| Formula | Case | Theory | Remark | Result |
|---|---|---|---|---|
| adsorbate-free Pd (111) facet | C atom (in C6H5CoO; bonded to H, 2 C and Co; one of 5 alike) of the adsorbed product of the step CoCp(CO)2 → Co(C5H5)(CO)* + CO*, 0.95 nm⁻² coverage | r2SCAN ΔSCF on r2SCAN+rVV10 geometries | its lab check passed, but had no case like this; may be in another magnetic state; the product may have lower forms | BE(C 1s) relative to the Fermi edge with single-line experimental calibration 284.05 eV |
| adsorbate-free Co (0001) facet | C atom (bonded to H and 2 N; C-N 1.33 to 1.35 Å) of intact adsorbed 1,2,4-triazole, 1.19 nm⁻² coverage | RPBE ΔSCF on r2SCAN+rVV10 geometries | its lab check passed, but had no case like this | BE(C 1s) relative to the Fermi edge with single-line experimental calibration 285.72 eV |
| hydroxyl-terminated α-Al2O3(0001) at a bridging OH coverage of 15.3 nm⁻² | C atom (in a molecule with no bond to the surface; bonded to N and 3 C; one of 2 alike) of intact adsorbed Mo(NtBu)2(NMe2)2, 0.73 nm⁻² coverage | r2SCAN ΔSCF on r2SCAN+rVV10 geometries | its lab check passed, but had no case like this | C 1s binding energy (referenced to the vacuum level of the adsorbate-free surface, calibrated to one measured line) 290.37 eV |
| adsorbate-free Ir (111) facet | C atom (in C7H9; bonded to 2 H and 2 C) of the adsorbed product of the step Ru(EtCp)2 → Ru(EtCp)* + EtCp*, 0.98 nm⁻² coverage | PBEsol ΔSCF on r2SCAN+rVV10 geometries | its lab check passed, but had no case like this; the product may have lower forms | BE(C 1s) relative to the Fermi edge with single-line experimental calibration 284.65 eV |
| bare (0001)-oriented slab of hexagonal La2O3 | C atom (bonded to O and 2 C) of intact adsorbed hexafluoroacetylacetone (enol), 0.83 nm⁻² coverage | r2SCAN ΔSCF on r2SCAN+rVV10 geometries | its lab check passed, but had no case like this; a little less sure, as it converged slowly | C 1s binding energy (referenced to the vacuum level of the adsorbate-free surface, calibrated to one measured line) 291.58 eV |
| hydroxylated m-ZrO2(-111) at a bridging OH coverage of 4.5 nm⁻² | C atom (bonded to 3 H and C) of intact adsorbed BuOH, 0.75 nm⁻² coverage | r2SCAN ΔSCF on r2SCAN+rVV10 geometries | its lab check passed, but had no case like this; a bond of the surface opens | C 1s binding energy (referenced to the vacuum level of the adsorbate-free surface, calibrated to one measured line) 289.77 eV |
| bare Ru(0001) | C atom (bonded to 3 H and C, and to Ru of the surface) of intact adsorbed Hf(MeCp)2Me(OMe), coverage 0.63 per nm² | RPBE ΔSCF on r2SCAN+rVV10 geometries | its lab check passed, but had no case like this; partly dissociated, with a bond stretched by over 18%; at best metastable, as a reacted form is lower | BE(C 1s) relative to the Fermi edge with single-line experimental calibration 284.38 eV |
| amorphous Ta2O5 with 4.7 OH per nm² | C atom (in C8H20N2OTa; bonded to 3 H and C; C-C 1.53 Å; one of 4 alike) of the adsorbed product of the step O-Ta(NtBu)(NEt2)2* + H2O → O-Ta(NtBu)(NEt2)(OH)* + HNEt2 (earlier: Ta(NtBu)(NEt2)3 binds at O-H and loses NEt2 as HNEt2), coverage 0.79 per nm² | PBEsol ΔSCF on r2SCAN+rVV10 geometries | its lab check passed, but had no case like this; one small patch, and a learned potential made the glass; the surface is metastable, as it has a lower form; the product may have lower forms | C 1s binding energy (referenced to the vacuum level of the adsorbate-free surface, calibrated to one measured line) 288.89 eV |
| bare C54-TiSi2(001) | C atom (in C9H24N3Ti; bonded to 3 H and N; C-N 1.44 Å) of reacted Ti(NEtMe)4 (split into C9H24N3Ti (on Si and Ti) and C3H8N (on Ti)), coverage 0.64 per nm² | RPBE ΔSCF on r2SCAN+rVV10 geometries | its lab check passed, but had no case like this; the thin slab distorts; the surface is metastable, as it has a lower form; other products may be lower | BE(C 1s) relative to the Fermi edge with single-line experimental calibration 285.72 eV |
| bare GaAs(110) | C atom (in C2H6Al; bonded to 3 H and Al; C-Al 1.95 Å) of the adsorbed product of the step AlMe3 → AlMe2* + Me*, coverage 0.74 per nm² | PBEsol ΔSCF on r2SCAN+rVV10 geometries | its lab check passed, but had no case like this; the product may have lower forms | C 1s binding energy (referenced to the vacuum level of the adsorbate-free surface, calibrated to one measured line) 288.38 eV |
| fluorinated wurtzite ZnO(10-10) slab, 11.9 F per nm² | C atom (bonded to O and 2 C; one of 2 alike) of intact adsorbed hexafluoroacetylacetone (enol), 0.75 nm⁻² coverage | r2SCAN ΔSCF on r2SCAN+rVV10 geometries | its lab check passed, but had no case like this; the surface is metastable, as it has a lower form; at best metastable, as a reacted form is lower; a bond of the surface opens; less sure, as electrons probably drifted into a level that the hole pulls down | C 1s binding energy (referenced to the vacuum level of the adsorbate-free surface, calibrated to one measured line) 294.38 eV |
| bare AlN(10-10) surface | C atom (bonded to 3 H and C; one of 4 alike) of intact adsorbed Hf(NEtMe)4, 0.59 nm⁻² coverage | HSE06 ΔSCF on r2SCAN+rVV10 geometries | its lab check passed, but had no case like this; partly dissociated, with a bond stretched by over 18%; at best metastable, as a reacted form is lower | C 1s binding energy (referenced to the vacuum level of the adsorbate-free surface, calibrated to one measured line) 289.86 eV |
| bare (0001) face of beta-Si3N4 | C atom (bonded to 3 H and N; C-N 1.50 Å) of intact adsorbed Ta(NMe2)5, 0.67 nm⁻² coverage | HSE06 ΔSCF on r2SCAN+rVV10 geometries | its lab check passed, but had no case like this; the surface is metastable, as it has a lower form; at best metastable, as a reacted form is lower | C 1s binding energy (referenced to the vacuum level of the adsorbate-free surface, calibrated to one measured line) 290.40 eV |
| clean Ge(100)-p(2×2) surface with asymmetric dimers | C atom (in CH3Al; bonded to 3 H and Al) of the adsorbed product of the step AlMe2* → AlMe* + Me* (earlier: AlMe3 monomer dissociates at its bond to Me), 0.78 nm⁻² coverage | PBEsol ΔSCF on r2SCAN+rVV10 geometries | its lab check passed, but had no case like this; the product may have lower forms | C 1s binding energy (referenced to the vacuum level of the adsorbate-free surface, calibrated to one measured line) 288.26 eV |
| α-cristobalite SiO2(101) with 4.9 F per nm² | C atom (bonded to 3 H and N; one of 4 alike) of intact adsorbed SiMe2(NMe2)2, coverage 0.61 per nm² | HSE06 ΔSCF on r2SCAN+rVV10 geometries | its lab check passed, but had no case like this | C 1s binding energy (referenced to the vacuum level of the adsorbate-free surface, calibrated to one measured line) 291.93 eV |
| adsorbate-free Cu (111) facet | C atom (bonded to 3 H and N; one of 2 alike) of intact adsorbed (3-dimethylaminopropyl)dimethylindium, 1.14 nm⁻² coverage | RPBE ΔSCF on r2SCAN+rVV10 geometries | its lab check passed, but had no case like this; partly dissociated, with a bond stretched by over 18%; at best metastable, as a reacted form is lower | BE(C 1s) relative to the Fermi edge with single-line experimental calibration 285.27 eV |